Simulation summary

We ran LDA on PBEsol geometries on randomly placed Ta atoms on Ru sites in ruthenium in #194 (N_defects/N_sites = 12.0/100) and found that its Fermi-level DOS per atom is 0.81 states/(eV atom).
We ran r2SCAN on Hf on Al's site next to Sr on La's site in rhombohedral LaAlO3 in R-3c (charge 0, atom: O with 1 Al at 1.85 Å, 1 Hf at 2.01 Å, 3 La at 2.53 to 2.99 Å and 1 Sr at 2.79 Å, 2.0 Å from the defect) and found that its ground-state partial charge on oxygen from Bader analysis is -1.46 e and its change in O Bader charge relative to the perfect crystal is 0.09 e.
We ran HSE06 on interstitial H in amorphous In-W-Zn-O with an In:W:Zn atomic ratio of 3:1:2 (site-averaged) (remark: a learned potential made the glass; not checked against measurements; in r2SCAN it would probably ionise first at some sites) and found that its easiest single-hop barrier for hydrogen migration among the metal cations, charge state -1 is 0.89 eV.
When a Zn atom (bonded to 4 O; 2.74 Å from the defect) at an O vacancy with one H 2.9 Å away (charge -1; as H on metal; the missing O was bonded to 3 Ga; the metals nearest to the vacant site are Ga at 1.5 Å, Ga at 1.6 Å, Ga at 2.1 Å, Ga at 3.1 Å and Ga at 3.5 Å) in amorphous gallium zinc oxide with an atomic Ga:Zn ratio of 5:1 is calculated with r2SCAN (remark: such values missed their lab check; a learned potential made the glass; metals trap two of the electrons), the electric quadrupole interaction constant C_Q(⁶⁷Zn) is 21.2 MHz and the quadrupole asymmetry parameter η is 0.29.
We ran HSE06 on the complex formed by a substitutional F impurity at the O site and a substitutional Zn impurity at the Al site in α-alumina in #167 (charge -1, spin 1/2, about C1 symmetry, nucleus: O with 3 Al at 1.81 to 1.90 Å and 1 Zn at 1.93 Å, 1.93 Å from the atom with the most spin) (remark: this charge is never the stable one) and found that its PAW-sphere p spin population of the atom is 0.029 electrons.
When CH₃ adsorbed on the Al-terminated Al₃Ta(110) surface pre-covered by 5.7 I nm⁻² (A = 1.4 nm²) is calculated with RPBE//rev-vdW-DF2 (remark: the same calculation in rev-vdW-DF2 missed its lab check on clean surfaces; the layer rearranges into a higher form than its reference, and a lower one may exist), the surface binding energy of the adsorbate, E_b (negative if bound) is -0.98 eV and the change in adsorbate binding energy from the clean surface (positive = weakened, negative = strengthened) is 0.82 eV.
We ran r2SCAN on interstitial H in non-crystalline In-Ge oxide of metal ratio In:Ge = 5:1 (site-averaged) (remark: a learned potential made the glass; probably too shallow; leaves out levels buried in the valence band, so may be too shallow) and found that its ε_occ(H) − E_CBM, q = -1 is -0.93 eV.
When an O atom (bonded to 4 Zn; 2.95 Å from the defect) at an O vacancy holding one H (charge +1; as H on metal; the missing O was bonded to 1 In and 3 Zn; nearest metals Zn at 2.0 Å, Zn at 2.2 Å, In at 2.6 Å, Zn at 2.7 Å and Zn at 3.2 Å) in amorphous indium zinc oxide with an atomic In:Zn ratio of 1:5 is calculated with LAK on r2SCAN geometries (remark: such values missed their lab check; a learned potential made the glass), the ¹⁷O NMR quadrupolar coupling parameter C_Q is -0.84 MHz.